First-principles data

ScBa2NbO6 (Amm2), on the lattice of ScPb2NbO6 | r²SCAN (remark: doubtful) | average electron effective mass: 1.85 m_e
Pb2TiSnO6 (lead titanium tin oxide) (#38), +3.6% shear deformation between [010] and [001] | PBEsol (remark: doubtful: the cells may differ in a second way, such as a distortion that only some of them made, so their differences needn't come from the stated change) | average electron effective mass: 0.37 m_e
Bi2WO6 (Cmce) | PBEsol (remark: doubtful) | average electron effective mass: 0.32 m_e
Mg2Zn3O5 (magnesium zinc oxide) (#44) | r2SCAN+D3(BJ) | average electron effective mass: 0.28 m_e
W3MoSe6Te2 (Pmm2), +2% uniaxial strain along [001], other dimensions held | PBE+D3(BJ) (remark: doubtful: the k-points may have missed a band edge, or a crossing of bands) | average electron effective mass: 0.65 m_e
Mg6ZnO7 (magnesium zinc oxide) (#166), +1% [11-20] uniaxial strain | r²SCAN | average electron effective mass: 0.48 m_e
K-Ag-Au-Bi compound K4AgAuBi2 (#12), (100) in-plane biaxial strain of +1% | r²SCAN (remark: doubtful) | average electron effective mass: 0.28 m_e
K2TaNbO6 (potassium tantalum niobium oxide) (#160), (0001) in-plane biaxial strain of -2.25% | PBE | average electron effective mass: 0.47 m_e
TiSi2O6 (C2), -1% biaxial strain in the (100) plane | r²SCAN (remark: doubtful) | average electron effective mass: 7.32 m_e
SrAl2PbO6 (strontium aluminum lead oxide) (#121), same cell size and shape as SrAl2TiO6 | PBEsol (remark: doubtful: the gap is so narrow that the bands may be inverted) | average electron effective mass: 0.26 m_e
InGaAlN3 (indium gallium aluminum nitride) (#9) | LDA | average electron effective mass: 0.17 m_e
Ga4SiO8 (#12), external pressure of 1.5 GPa | r²SCAN | average electron effective mass: 0.32 m_e
InScO3 (P3m1) | LDA | average electron effective mass: 0.35 m_e
Pb3ZrTi2O9 (lead zirconium titanium oxide) (#65) | r²SCAN | average electron effective mass: 0.74 m_e
W2Mo2Te5SSe2 (Cm), +2.4% biaxial strain in the (100) plane | rVV10 | average electron effective mass: 0.82 m_e
lead(II) zirconate (#62) | PBEsol | average electron effective mass: 0.39 m_e
Li2MgGeO4 (C2/m) | PBE+D3(BJ) | average electron effective mass: 0.41 m_e
ScLa2InO6 (scandium lanthanum indium oxide) (#146) | PBE | average electron effective mass: 0.62 m_e
Zn6S2Se3Te (#8), -3.6% strain along [010], no Poisson relaxation | PBE+D3(BJ) | average electron effective mass: 0.12 m_e
MgZr2O5 (magnesium zirconium oxide) (#63), (001) in-plane biaxial strain of -0.75% | PBE | average electron effective mass: 1.39 m_e
Be2LuN2Cl (P-6m2) | PBE | average electron effective mass: 0.91 m_e
h-boron nitride | rev-vdW-DF2 | average electron effective mass: 0.52 m_e
NaSbSeTe (P3m1) | mBJ | average electron effective mass: 0.17 m_e
Mo2S3Se (#156), -3% [0001] uniaxial strain | PBE+D2 | average electron effective mass: 0.56 m_e